Calculated properties

Task: estimate the HSE result for P on Si's site with added H near the interface of nitrided SiO2 on the polar faces of 4H-SiC (4H-SiC (0001) Si-face/SiO₂ after nitridation, interface 1, 5.8 Å into the 4H-SiC) (remark: one site in one model; a metastable level; this method missed its lab check).
Answer: (+1/0) charge transition level above the VBM of 4H-SiC 1.11 eV